Calculated properties

BaPd4Si12 (Im-3) by DFT-r2SCAN → interband ε_2 at 0.5 eV 117, interband ε_2 at 0.75 eV 70, interband ε_2 at 1 eV 41, interband ε_2 at 1.25 eV 31, interband ε_2 at 1.5 eV 21, interband ε_2 at 2 eV 21
Hf4GeN2 (Cmcm, No. 63) by DFT-r2SCAN → interband ε_2 at 3 eV 11, interband ε_2 at 5 eV 7.9
Y4Ag3Ga (R-3m, No. 166) by DFT-r2SCAN → interband ε_2 at 3 eV 11, interband ε_2 at 5 eV 4.7
YNi5P2 (Immm, No. 71) by DFT-r2SCAN → interband ε_2 at 3 eV 8.5, interband ε_2 at 5 eV 6.3